DFT results

lithium fluoride (1 1 1) (space group Fm-3m), Li atom 1.60 Å beneath the outermost atom on one side of a stepped slab, thickness 16.1 Å, in-plane cell 5.64 Å × 5.64 Å, cell angle 60° / r2SCAN (remark: a lower structure may be missing; may depend on the slab's thickness) / Bader charge 0.91 e / shortest Li-F distance 1.856 Å